Computed values

Within RPBE, C at the coincidence-lattice interface between Cu(111) and Si-terminated 3C-SiC(111) (one solute atom per 0.72 nm², matched at 13:9 surface cells, rotated by 13.9°, SiC strained by -1.4% and -1.4%) (remark: the same calculation in r2SCAN missed its lab check; an idealized interface, with no sites tried inside the SiC; the conductor would break within itself first; includes a transfer of charge that parted faces wouldn't have) is found to have a Rice-Wang change in work of separation per solute atom, solute on the SiC fracture surface (negative if embrittling) of -1.78 eV.
Within RPBE, interstitial F at the coincidence interface of C54 TiSi2(001) with Ru(0001) (one solute atom per 0.79 nm², matched at 1:3 surface cells, rotated by 29.9°, Ru strained by 2% and 1.4%, with a the shortest axis and c the longest) (remark: the same calculation in r2SCAN missed its lab check; an idealized interface, with no sites tried inside the Ru; the conductor would break within itself first) is found to have a Rice-Wang change in work of separation per solute atom, solute on the TiSi2 fracture surface (negative if embrittling) of -4.25 eV.
Within DFT (PBEsol), Sb substituting for Si at the coincidence interface of tetragonal MoSi2(110) with β-Si3N4(0001) (one solute atom per 0.53 nm², matched at 3:1 surface cells, rotated by 29.9°, Si3N4 strained by 3.1% and 2.8%) (remark: the same calculation in r2SCAN missed its lab check; an idealized interface, with no sites tried inside the Si3N4; the fracture surfaces are metastable) is found to have a Rice-Wang change in work of separation per solute atom, solute on the MoSi2 fracture surface (negative if embrittling) of -0.70 eV.
Within r2SCAN meta-GGA, C at the coincidence-site-lattice (CSL) interface of Cu(111) and trigonal Ta2N(0001) with Ta termination (one solute atom per 0.72 nm², matched at 13:9 surface cells, rotated by 13.9°, Ta2N strained by -1.2% and -1.2%) (remark: this method missed its lab check; an idealized interface, with no sites tried inside the Ta2N; the conductor would break within itself first) is found to have a Rice-Wang change in work of separation per solute atom, solute on the Ta2N fracture surface (negative if embrittling) of -0.80 eV and a W_sep(segregated) − W_sep(clean) per unit area, solute on the Ta2N fracture surface of -0.18 J/m^2.
grain-boundary Th in fcc Ir, S11 (113)[1-10] symmetric tilt boundary (one solute atom per 0.86 nm²) was studied in RPBE (remark: only its sign in r2SCAN was checked against measurements), where its Rice-Wang embrittlement energy per solute atom, signed negative for embrittlers and positive for cohesion enhancers, solute at its lowest-energy site on either fracture surface equals -3.19 eV.
Cl substituting for W at the coincidence interface of tetragonal WSi2(110) with Si-terminated 3C-SiC(111) (one solute atom per 0.71 nm², matched at 4:9 surface cells, rotated by 0.2°, SiC strained by -1.7% and -2.5%) was studied in r2SCAN meta-GGA (remark: this method missed its lab check; an idealized interface, with no sites tried inside the SiC; includes a transfer of charge that parted faces wouldn't have), where its Rice-Wang change in work of separation per solute atom, solute on the SiC fracture surface (negative if embrittling) equals -4.32 eV and its W_sep(segregated) − W_sep(clean) per unit area, solute on the SiC fracture surface equals -0.98 J/m^2.
interstitial nitrogen at the Σ = 5 (210)[001] symmetrical tilt grain boundary in fluorite-type NiSi2 (one solute atom per 1.30 nm²) was studied in DFT (PBEsol) (remark: not checked against measurements; the cut leaves faces that lie above the crystal's plain ones), where its Rice-Wang embrittlement energy per solute atom, signed negative for embrittlers and positive for cohesion enhancers, solute at its lowest-energy site on either fracture surface equals -0.22 eV.
Pt at the Cu(111)/TiN(111) coincidence interface with N-terminated TiN (one solute atom per 0.66 nm², matched at 4:3 surface cells, rotated by 30°, TiN strained by -2.4% and -2.4%) was studied in RPBE (remark: the same calculation in r2SCAN missed its lab check; an idealized interface, with no sites tried inside the TiN), where its Rice-Wang change in work of separation per solute atom, solute on the TiN fracture surface (negative if embrittling) equals 2.70 eV.
Within RPBE, substitutional Ru at the Al site of the Σ5 (310)[001] symmetric tilt grain boundary in CsCl-type IrAl (one solute atom per 0.85 nm²) (remark: not checked against measurements) is found to have a Rice-Wang embrittlement energy per solute atom, signed negative for embrittlers and positive for cohesion enhancers, solute at its lowest-energy site on either fracture surface of 0.73 eV.
substitutional P at the Al site of the Σ5 (310)[001] symmetric tilt grain boundary in CsCl-type RhAl (one solute atom per 0.84 nm²) was studied in DFT (PBEsol) (remark: not checked against measurements), where its Rice-Wang strengthening energy per solute atom (positive = strengthening, negative = embrittling), solute left at its as-cleaved site equals -0.83 eV.
B substituting for Si at the coincidence interface of tetragonal WSi2(110) with Ti-terminated TiN(111) (one solute atom per 0.71 nm², matched at 4:9 surface cells, rotated by 0.2°, TiN strained by 1.2% and 0.4%) was studied in DFT (PBEsol) (remark: the same calculation in r2SCAN missed its lab check; an idealized interface, with no sites tried inside the TiN; the conductor would break within itself first), where its Rice-Wang change in work of separation per solute atom, solute on the TiN fracture surface (negative if embrittling) equals 1.61 eV.
Si at the (11-23)[1-100] symmetric tilt grain boundary in hcp Ru (one solute atom per 0.83 nm²) was studied in DFT (PBEsol) (remark: only its sign in r2SCAN was checked against measurements), where its Rice-Wang embrittlement energy per solute atom, signed negative for embrittlers and positive for cohesion enhancers, solute at its lowest-energy site on either fracture surface equals -0.85 eV.
Within DFT (PBEsol), Al3Sc (L12, Cu3Au structure type), Σ5 (210)[001] symmetric tilt GB, Mn on Sc site (one solute atom per 1.12 nm²) (remark: not checked against measurements) is found to have a Rice-Wang embrittlement energy per solute atom, signed negative for embrittlers and positive for cohesion enhancers, solute at its lowest-energy site on either fracture surface of -0.19 eV.
Within RPBE, P at the Σ7 (321)[-111] symmetric tilt grain boundary in bcc Mo (one solute atom per 0.93 nm²) (remark: only its sign in r2SCAN was checked against measurements) is found to have a Rice-Wang embrittlement energy per solute atom, signed negative for embrittlers and positive for cohesion enhancers, solute at its lowest-energy site on either fracture surface of -1.04 eV.
F at the coincidence interface of Rh(111) with Si-terminated 3C-SiC(111) (one solute atom per 0.75 nm², matched at 4:3 surface cells, rotated by 30°, SiC strained by 0.7% and 0.7%) was studied in RPBE (remark: the same calculation in r2SCAN missed its lab check; an idealized interface, with no sites tried inside the SiC; the conductor would break within itself first; includes a transfer of charge that parted faces wouldn't have), where its Rice-Wang change in work of separation per solute atom, solute on the SiC fracture surface (negative if embrittling) equals -4.35 eV.
C at the Ru(0001)/TiN(111) coincidence interface with Ti-terminated TiN (one solute atom per 1.01 nm², matched at 16:13 surface cells, rotated by 13.9°, TiN strained by 0.3% and 0.3%) was studied in RPBE (remark: the same calculation in r2SCAN missed its lab check; an idealized interface, with no sites tried inside the TiN; the conductor would break within itself first), where its Δ(2γ_int) per solute atom in the Rice-Wang model, solute on the Ru fracture surface (negative = embrittling) equals 0.25 eV.
chlorine at the coincidence-lattice interface of iridium (111) with the oxygen-terminated (0001) face of α-quartz SiO2 (one solute atom per 0.83 nm², matched at 13:4 surface cells, rotated by 13.9°, SiO2 strained by -0.4% and -0.4%) was studied in DFT (PBEsol) (remark: the same calculation in r2SCAN missed its lab check; an idealized interface, with no sites tried inside the SiO2; the partner has distorted; the fracture surfaces are metastable; the bare oxygen-rich face may have a lower form), where its Δ(2γ_int) per solute atom in the Rice-Wang model, solute on the Ir fracture surface (negative = embrittling) equals -2.06 eV.
Within DFT (PBEsol), Cu at the Ru(0001)/Ta-terminated WC-type TaN(0001) coincidence interface (one solute atom per 1.01 nm², matched at 16:13 surface cells, rotated by 13.9°, TaN strained by 2.2% and 2.2%) (remark: the same calculation in r2SCAN missed its lab check; an idealized interface, with no sites tried inside the TaN; the conductor would break within itself first) is found to have a Δ(2γ_int) per solute atom in the Rice-Wang model, solute on the Ru fracture surface (negative = embrittling) of -0.12 eV.
Within RPBE, Mn at the Rh(111)/TiN(111) coincidence interface with Ti-terminated TiN (one solute atom per 1.00 nm², matched at 16:13 surface cells, rotated by 13.9°, TiN strained by -0.4% and -0.4%) (remark: the same calculation in r2SCAN missed its lab check; an idealized interface, with no sites tried inside the TiN; the conductor would break within itself first) is found to have a Rice-Wang change in work of separation per solute atom, solute on the TiN fracture surface (negative if embrittling) of 1.18 eV.
Si substituting for Al at the coincidence interface of NiAl(110) with two sheets of graphene (one solute atom per 1.04 nm², matched at 9:20 surface cells, rotated by 30°, graphene strained by 0.8% and -1.2%) was studied in r2SCAN+rVV10 (remark: the same calculation in r2SCAN missed its lab check; an idealized interface, with no sites tried inside the graphene), where its Rice-Wang change in work of separation per solute atom, solute on the NiAl fracture surface (negative if embrittling) equals 0.03 eV and its W_sep(segregated) − W_sep(clean) per unit area, solute on the NiAl fracture surface equals 0.00 J/m^2.
Within DFT (PBEsol), N at the coincidence interface of Mo(110) with N-terminated wurtzite AlN(000-1) (one solute atom per 0.84 nm², matched at 6:5 surface cells, rotated by 19.5°, AlN strained by 1.4% and -0.6%) (remark: the same calculation in r2SCAN missed its lab check; an idealized interface, with no sites tried inside the AlN; includes a transfer of charge that parted faces wouldn't have) is found to have a Rice-Wang change in work of separation per solute atom, solute on the AlN fracture surface (negative if embrittling) of 0.35 eV.
Within DFT (PBEsol), oxygen at the coincidence-lattice interface of iridium (111) with the nitrogen-terminated (0001) face of WC-type TaN (one solute atom per 1.02 nm², matched at 16:13 surface cells, rotated by 13.9°, TaN strained by 2.7% and 2.7%) (remark: the same calculation in r2SCAN missed its lab check; an idealized interface, with no sites tried inside the TaN; the fracture surfaces are metastable) is found to have a Δ(2γ_int) per solute atom in the Rice-Wang model, solute on the Ir fracture surface (negative = embrittling) of -1.97 eV.
substitutional Co at the Ni site of the Σ5 (310)[001] symmetric tilt grain boundary in CsCl-type NiAl (one solute atom per 0.78 nm²) was studied in DFT (PBEsol) (remark: not checked against measurements), where its Rice-Wang embrittlement energy per solute atom, signed negative for embrittlers and positive for cohesion enhancers, solute at its lowest-energy site on either fracture surface equals 0.07 eV.
Within DFT (PBEsol), RhAl(110)/SiO2(0001) coincidence interface (α-quartz, O-terminated), Si on Al site (one solute atom per 1.25 nm², matched at 10:6 surface cells, rotated by 0°, SiO2 strained by 0.9% and -1.1%) (remark: the same calculation in r2SCAN missed its lab check; an idealized interface, with no sites tried inside the SiO2; the partner has distorted; the conductor would break within itself first; the fracture surfaces are metastable; the bare oxygen-rich face may have a lower form) is found to have a Rice-Wang change in work of separation per solute atom, solute on the RhAl fracture surface (negative if embrittling) of -1.19 eV.